DFT results

MS-B86bl run on VMn3 [Pm-3m] finished: atomic volume = 11 A^3/atom
PET-OMAD-S (machine-learned potential) run on Ga3B3As4Bi2 [P3m1], [11-20] axis strained uniaxially by +4.5% finished: atomic volume = 21 A^3/atom